LDA gives FeNb2S6 [#9] (remark: doubtful: it includes the strain energy of another functional's geometry) an energy relative to the Cm order with 67% unlike pairs of 52.22 meV/atom.
GFN1-xTB (tight binding) gives CuIr7 [#225] (-1% biaxial strain in the (001) plane) a volume of 14.8 Å³/atom.
PBEsol gives TiRh2Al5 [P2/m] a volume of 14.5 Å³/atom.
PBEsol predicts that CrCo4Ga3 [#123] (at 12 GPa) has a density of states within about 0.2 eV of the Fermi level of 0.647 states/eV per atom, a spin polarisation near the Fermi level of 62.89 %, a largest spin moment on one atom of 1.455 μB, a magnetocrystalline anisotropy (positive for an easy axis) of 0.036 meV/atom, a magnetocrystalline anisotropy per volume (positive for an easy axis) of 0.536 MJ/m³ and an orbital moment of the most magnetic element of 0.003 μB.
r²SCAN predicts that TiMn2Fe5 [#139] (-3% biaxial strain in the (001) plane) (remark: doubtful) has a calculated band gap of 0.00 eV.
HSE06 predicts that GaSbAl4N2P4 [#8] has a calculated smallest direct gap of 1.642 eV.
PET-OMat-S (machine-learned potential) predicts that PtCdIn [#129] has an energy of formation of -0.38 eV/atom.
PET-MAD-S 1.6 (machine-learned potential) predicts that Mg6SnSiNF [F-43m] (-2.4% uniaxial strain along [111]) has a volume of 16.0 Å³/atom.